Simulation summary

When one impact of a neutral 15 eV He atom on bare W(100) (incident along the normal, on a line that passes 1.19 Å from W at the top and 1.11 Å from W 1.5 Å below the top, slab at 0 K, at the moment of the greatest force on the projectile) is calculated with RPBE on r²SCAN geometries (remark: not checked against measurements; one trajectory, not a mean), the potential energy with respect to the substrate at rest and the projectile at infinite separation is 10.44 eV. We ran RPBE on r²SCAN geometries on one impact of a neutral 15 eV Ar atom on Cl-Si(100)(2×1) with one Si-Cl bond on each dimer atom (incident along the normal, aimed at a point 0.1 Å from the highest atom, which is Cl, on a line that passes 0.10 Å from Cl 1.9 Å above the top and 0.67 Å from Si at the top, slab at 0 K, at the moment of the greatest force on the projectile) (remark: not checked against measurements; one trajectory, not a mean) and found that its potential energy with respect to the substrate at rest and the projectile at infinite separation is 8.54 eV. We ran RPBE on r²SCAN geometries on one impact of a neutral 56 eV Ar atom on (0001) graphite surface (incident along the normal, aimed at a point 0.1 Å from the middle of the widest gap between the top atoms, on a line that passes 1.32 Å from C at the top and 1.36 Å from C at the top, slab at 0 K, at the moment of the greatest force on the projectile) (remark: not checked against measurements; one trajectory, not a mean) and found that its potential energy with respect to the substrate at rest and the projectile at infinite separation is 23.02 eV. When one impact of a neutral 4 eV Xe atom on clean Pt(111) surface (incident at 45° from the normal, on a line that passes 1.53 Å from Pt at the top and 1.54 Å from Pt at the top, slab at 0 K, at the moment of the greatest force on the projectile) is calculated with PBEsol on r²SCAN geometries (remark: not checked against measurements; one trajectory, not a mean), the potential energy with respect to the substrate at rest and the projectile at infinite separation is 1.12 eV. When one impact of a neutral 5 eV Cl atom on fluorinated m-HfO₂(1̄11) (18.3 F/nm²) (incident along the normal, on a line that passes 1.14 Å from F 1.0 Å above the top and 1.30 Å from Hf 0.5 Å below the top, slab at 0 K, at the moment of the greatest force on the projectile) is calculated with r²SCAN (remark: not checked against measurements; one trajectory, not a mean), the potential energy with respect to the substrate at rest and the projectile at infinite separation is 1.43 eV. When one impact of a neutral 50 eV Ar atom on clean (100) surface of Si₀.₅Ge₀.₅ with a p(2×2) arrangement of buckled dimers (incident at 75° from the normal, on a line that passes 1.98 Å from Ge at the top and 1.95 Å from Si 0.9 Å below the top, slab at 0 K, at the moment of the greatest force on the projectile) is calculated with r²SCAN (remark: not checked against measurements; one trajectory, not a mean), the potential energy with respect to the substrate at rest and the projectile at infinite separation is 4.06 eV. We ran RPBE on r²SCAN geometries on one impact of a neutral 50 eV Ar atom on clean Cu(111) surface (incident along the normal, aimed at a point 0.1 Å from the middle of the widest gap between the top atoms, on a line that passes 1.36 Å from Cu at the top and 1.47 Å from Cu at the top, slab at 0 K, at the moment of the greatest force on the projectile) (remark: not checked against measurements; one trajectory, not a mean) and found that its potential energy with respect to the substrate at rest and the projectile at infinite separation is 19.61 eV. We ran r²SCAN on one impact of a neutral 15 eV Ar atom on rearranged form of amorphous SiO2 with F (incident along the normal, aimed at a point 0.1 Å from the middle of the widest gap between the top atoms, on a line that passes 1.84 Å from F 0.5 Å below the top and 1.56 Å from O 1.2 Å below the top, slab at 0 K, at the moment of the greatest force on the projectile) (remark: not checked against measurements; one trajectory, not a mean; a learned potential made the glass) and found that its potential energy with respect to the substrate at rest and the projectile at infinite separation is 7.77 eV.